Task: estimate the DFT (LDA) result for ordered Zn$_{0.5}$Hg$_{0.5}$B$_{2}$CSi (space group Pm, monoclinic) (remark: doubtful: the cell and its end members may not have kept one structure).
Answer: alloy formation enthalpy from the Pmn21 parent compounds HgB$_{2}$CSi and ZnB$_{2}$CSi -0.190 meV per atom